Calculated properties

According to SevenNet-0 (machine-learned potential), ScNi2Al2 (P4/nmm) has a shear modulus (Hill average) of 19.98 GPa, a Young's modulus (Hill average) of 56.50 GPa, an elastic constant C11 of 123.2 GPa, an elastic constant C12 of 106.5 GPa, an elastic constant C13 of 102.6 GPa and an elastic constant C33 of 119.4 GPa.
According to MACE-MPA-0 (machine-learned potential), RhCoNb$_6$ (#200) has a shear modulus (Hill average) of 80.33 GPa, a Young's modulus (Hill average) of 212.3 GPa, a highest zone-centre vibration of the computed cell of 267.4 cm⁻¹, an energy of mixing from Nb3Rh and Nb3Co in the Pm-3n structure of -7.009 meV/atom, a Poisson's ratio (Hill average) of 0.322 and a longitudinal speed of sound in a polycrystal of 5.860 km/s.
At the PET-MAD-S 1.6 (machine-learned potential) level, GaZnAu$_6$Ba$_2$ (#166) shows a shear modulus (Hill average) of 19.25 GPa, a Young's modulus (Hill average) of 53.00 GPa, an elastic constant C11 of 110.4 GPa, an elastic constant C12 of 56.79 GPa, an elastic constant C13 of 55.82 GPa and an elastic constant C33 of 91.25 GPa.
At the MACE-MPA-0 (machine-learned potential) level, Y$_2$C$_3$N$_6$ (#12) shows a shear modulus (Hill average) of 41.92 GPa, a Young's modulus (Hill average) of 111.9 GPa, a Poisson's ratio (Hill average) of 0.335, a longitudinal speed of sound in a polycrystal of 6.982 km/s, a transverse speed of sound in a polycrystal of 3.478 km/s and an elastic Debye temperature of 494.5 K.